Task: estimate the PBE result for Ge3Si2C (space group P3m1) (-1% biaxial strain in the (0001) plane).
Answer: unit cell dimension a 3.717 angstrom, c lattice constant 9.324 angstrom, crystallographic density Dx 4.258 g/cm³, average nearest-neighbor distance ⟨dNN⟩ 2.206 angstrom, min. Ge–1NN distance 2.007 angstrom and maximum first-shell Ge–neighbour separation r_max 2.444 angstrom

Q: What does AM05 give for orthorhombic barium metagermanate (BaGeO3) (space group Amm2) (remark: without LO-TO splitting)?
A: The highest optical phonon frequency at Γ is 720 1/cm.